Formula, Theory, E_th for electron-initiated impact ionization [eV]
"1.15 µm of AlGaP2, doped to 1e15 cm⁻³", golden-rule ionisation rates on PBE orbitals with energies matched to HSE06, 3.76